We ran HSE06@PBE on Cd<sub>2</sub>ZnS<sub>2</sub>Se(100) (space group No. 119) (slab thickness = 4.1 Å) and found that its theoretical smallest direct gap is 2.868 eV.